Simulation summary

monoclinic Mg₆SSe₅ (C2/m) by DFT-r2SCAN => reciprocal of the direction-averaged inverse hole effective mass 0.425 m0